Calculated properties

When a pair made of substitutional C on the O site and substitutional Sn on the Hf site in monoclinic hafnium oxide in No. 14 (O site surrounded by 4 Hf atoms averaging 2.20 Å away, m_tot(q = 0) = 2 μB, m_tot(q = -1) = 1 μB, q = 0 not in its ground-state configuration) is calculated with DFT-HSE06 (remark: one charge is never the lowest (negative U); such barriers missed their lab check, and real ones can be far lower), the Marcus barrier for conduction-band electron capture by the 0 charge state is 1.12 eV.
We ran DFT-r2SCAN on a pair made of a substitutional Sb impurity and interstitial C in Si (silicon) (total magnetic moment 0 μB for q = +1 and 1 μB for q = 0) (remark: other motions may carry the capture; such barriers missed their lab check, and real ones can be far lower) and found that its Marcus barrier for conduction-band electron capture by the +1 charge state is 0.15 eV.
We ran DFT-r2SCAN on a pair made of substitutional Mg on the Si site and the C self-interstitial in 4H-silicon carbide in No. 186 (at the k site of the Si sublattice, magnetization 0 μB (charge state +2) and 1 μB (charge state +1), metastable geometry in charge state +1) (remark: the same atoms are lower as another defect; such barriers missed their lab check, and real ones can be far lower) and found that its Marcus barrier for conduction-band electron capture by the +2 charge state is 1.32 eV, its hole capture barrier Eb (classical, CCD, initial charge state q = +1) is 0.02 eV and its Marcus-theory energy barrier to hole capture, initial charge +1 is 0.01 eV.